Task: estimate the LDA result for Cl substituting for Te (next to 2 Cd and 2 Zn) in CdZn3Te4 (space group P-4m2) (1 in 16).
Answer: energy of substitution 0.34 eV